## tetragonal Mg<sub>5</sub>La<sub>2</sub>Y in I4/mmm, No. 139, (110) slab, 5.2 Å film
PBEsol results
surface energy: 0.85 J m⁻²

## hexagonal Zr<sub>3</sub>NbC<sub>2</sub>N<sub>2</sub> in P-6m2, No. 187, (11-20) slab, 4.8 Å film
HISS results
electronic DOS in a window of about ±0.2 eV centered on the Fermi energy: 0.510 states/eV per atom

## monoclinic LaSeO<sub>3</sub>F in P2<sub>1</sub>/m, No. 11, (001) slab, 13.4 Å film
r2SCAN+D3(BJ)-ATM results
ionization potential: 5.60 eV

## BaLaO2I in I4mm
r²SCAN results
calculated band gap: 3.87 eV

## Ti2CrIr in P4/mmm
PBEsol results
formation energy per atom: -0.54 eV atom⁻¹

## trigonal SrH<sub>12</sub>O<sub>6</sub>Cl<sub>2</sub> in P321, No. 150, Te<sub>Cl</sub> defect, 1 in 4
HISS results
calculated maximum gap around the Fermi energy: 2.740 eV
calculated E<sub>LUMO</sub> − E<sub>HOMO</sub>: 2.125 eV
total spin moment m<sub>s</sub> of the cell: 1 μ_B
largest atomic spin magnetic moment: 0.422 μ_B

## Ta2Nb4CN5 in C2/m, (100) surface, 5.6 Å film
r2SCAN+SOC results
work function φ: 3.44 eV

## BeAg2SiTe2Se2 in #5
LAK results
calculated band gap: 1.72 eV